Computed values

InBiO4 (Cmmm); GGA-PBEsol; enthalpy of formation: -1.18 eV/atom
MgYCo4 (F-43m); PET-OMat-S (machine-learned potential); average volume per atom: 14.4 Å^3/atom
CaAg2GaGe (I4mm), on the lattice of SrAg2GaGe; r²SCAN; calculated band gap E_g: 0.00 eV
cubic Sr4PoS3 (Pm-3m); GGA-PBEsol; enthalpy of formation: -1.90 eV/atom
Al4GaN5 (Immm), -1.2% biaxial strain in the (001) plane; r²SCAN; energy difference ΔE with respect to the unstrained lattice: 5.380 meV atom⁻¹; mean in-plane stress σ_∥ (positive = tensile): -8.653 GPa
monoclinic Mg2TaN3 (C2/m); optB86b-vdW (remark: doubtful: it includes the strain energy of another functional's geometry); structural energy difference relative to the C2/c form: -33.61 meV atom⁻¹
rhombohedral PtFe2Ni (R-3m); r²SCAN; lowest optical-branch frequency at the BZ center (negative for an imaginary mode): 57.55 cm-1
rhombohedral RbInO2 (R3m); HSE; calculated band gap E_g: 3.66 eV
Ta2NbWRu2 (Cmmm), at 20 GPa; HSEsol; average volume per atom: 14.7 Å^3/atom
hexagonal ZrTaAlC (P63mc); revTPSS; D(E) averaged from about 0.2 eV below to about 0.2 eV above E_F: 0.323 states/eV per atom
Ni2PtAl3 (Cmmm), on the lattice of Ni2CuAl3; GGA-PBEsol; D(E) averaged from about 0.2 eV below to about 0.2 eV above E_F: 0.355 states/eV per atom
Ti2AlCu (P4/mmm); N12 (remark: without LO-TO splitting); ω_max(Γ): 390 cm-1
MgCu2Al3 (P4/mmm); SCAN (remark: doubtful: it includes the strain energy of another functional's geometry); enthalpy of formation: -0.18 eV/atom
tetragonal CaMgSe2 (P4/mmm); AM05; electron effective mass m*: 0.27 m0
Mg4PdAg (P4/mmm); N12; average volume per atom: 18.3 Å^3/atom
orthorhombic ditungsten nitride (Pnnm), with the lattice vectors of Nb2N; r²SCAN+SOC; calculated band gap E_g: 0.00 eV
rhombohedral Nb2Ti3Ir (R-3m); LDA (VWN); D(E) averaged from about 0.2 eV below to about 0.2 eV above E_F: 1.005 states/eV per atom
rhombohedral ZnGaAsS (R3m), (0001) biaxial strain, ε = +1.5%; DFT-LDA; average volume per atom: 21.0 Å^3/atom
monoclinic ordered Mg0.5Zn0.5Se0.25S0.75 (C2); r²SCAN; ρ: 3.360 g/cm^3; average nearest-neighbor distance ⟨d_NN⟩: 2.384 angstrom; unit cell dimension a: 12.44 angstrom; unit-cell edge length b: 5.613 angstrom; c: 5.605 angstrom; conventional unit-cell parameter β: 116.5 deg
LiK2Rb2F5 (C2/m); r²SCAN; average volume per atom: 18.2 Å^3/atom
tetragonal K2BeGeTe4 (I-4), (001) biaxial strain, ε = +3%; r²SCAN; average volume per atom: 34.6 Å^3/atom
rhombohedral K3Ag3Bi2 (R-3m); GGA-PBEsol (remark: without LO-TO splitting); ω_max(Γ): 179 cm-1
Ta3Cr (Immm); HSE; enthalpy of formation: 0.23 eV/atom
tetragonal W8Al3B (P422); GGA-PBEsol; average volume per atom: 14.4 Å^3/atom